First-principles data

r²SCAN predicts that the (100) surface of Mn2SiO4 (Pnma) has a γ$_{surf}$ of 0.77 J/m2.

PBEsol gives the (210) surface plane of Na$_7$O$_6$P (P2$_1$3) (remark: perhaps lowered by a distortion) a γ$_{surf}$ of 0.57 J/m2.

r²SCAN predicts that the (10-2) surface plane of OsSi$_2$P$_4$ (P2$_1$) has a γ$_{surf}$ of 1.41 J/m2.

r²SCAN predicts that the (01-1) surface plane of Al$_5$GaZn$_4$S$_{12}$ (P1) has a γ$_{surf}$ of 0.54 J/m2.

r²SCAN predicts that the (112) surface plane of Pd$_5$La$_2$Si$_2$ (P4/mmm) has a γ$_{surf}$ of 1.24 J/m2.

r²SCAN gives the (211) surface of PtCu2Be9 (P-4m2) a γ$_{surf}$ of 2.32 J/m2.

r²SCAN gives the (111) surface of RaPdSi (P213) a γ$_{surf}$ of 0.91 J/m2.

r²SCAN gives the (01-13) surface plane of MoNbC (P3m1) a γ$_{surf}$ of 2.82 J/m2.

r2SCAN+rVV10 gives the (110) surface plane of Sn$_3$In$_2$Mg$_3$As$_8$ (P-42m) a γ$_{surf}$ of 0.73 J/m2.

r²SCAN predicts that the (001) surface plane of CaCs$_2$Cl$_4$ (Pbam) has a γ$_{surf}$ of 0.18 J/m2.

r2SCAN+rVV10 gives the (60-1) surface plane of Lu$_2$I$_2$Cl (C2/m) a γ$_{surf}$ of 0.17 J/m2.

r²SCAN predicts that the (010) surface of CuMg23Cd7InO32 (Cm) has a γ$_{surf}$ of 1.30 J/m2.

r2SCAN+U+rVV10 predicts that the (111) surface of Cu2O (Pbcm) has a γ$_{surf}$ of 0.79 J/m2.

r²SCAN gives the (100) surface plane of MgTe (F-43m) a γ$_{surf}$ of 0.55 J/m2.

r²SCAN predicts that the (100) surface of Li4MgZn2S5 (P-4m2) has a γ$_{surf}$ of 0.60 J/m2.

r²SCAN predicts that the (011) surface plane of Al$_2$Pt$_3$Pd$_2$ (Ibam) has a γ$_{surf}$ of 1.83 J/m2.